DFT results

MACE-MPA-0 (machine-learned potential) predicts that monoclinic Ta₄Ru₂N₃ in C2/m, no. 12 (-0.75% isotropic strain within the (001) plane) has a V/N of 12.6 Å³/atom.
MACE-MPA-0 (machine-learned potential) gives orthorhombic Ba₃ZrNbSnO₉ in Amm2, no. 38 a V/N of 14.9 Å³/atom.
SevenNet-0 (machine-learned potential) gives orthorhombic CrFePtAu in Pmm2, no. 25 a V/N of 14.6 Å³/atom.
PET-MAD-S 1.6 (machine-learned potential) predicts that hexagonal Zn₃BiPAs₂ in P6̄m2, no. 187 has a V/N of 26.4 Å³/atom.